1. the reaction CH3C(CH)N* → CH3CCH* + N* on Co/Si-terminated CoSi(100): harmonic transition-state theory on r2SCAN+rVV10//rev-vdW-DF2 (remark: the same calculation in rev-vdW-DF2 missed its lab check on barriers; the slab's lower magnetic state isn't used) log10 of the forward rate constant in s⁻¹ (200 °C) -2.4, log10 of the forward rate constant in s⁻¹ (300 °C) 0.4, log10 of the forward rate constant in s⁻¹ (400 °C) 2.4
2. the reaction Rh(EtCp)(chd)* + H* → Rh(chd)* + EtCpH* on Rh(111), EtCpH: 1-ethylcyclopentadiene, chd: 1,3-cyclohexadiene: harmonic transition-state theory on optB88-vdW//rev-vdW-DF2 (remark: the same calculation in rev-vdW-DF2 missed its lab check on barriers; the path may rise further; only an estimate, as no saddle converged) log10 of the forward rate constant in s⁻¹ (200 °C, per site at unit coverages) 5.6, log10 of the forward rate constant in s⁻¹ (300 °C, per site at unit coverages) 6.9, log10 of the forward rate constant in s⁻¹ (400 °C, per site at unit coverages) 7.7, log10 of the backward rate constant in s⁻¹ (300 °C, per site at unit coverages) -5.3